When Ge2VSbTe5 in P3m1, trigonal (biaxially strained by +0.8% in the (0001) plane) is calculated with HSE06, the largest on-site spin moment is 2.104 μB.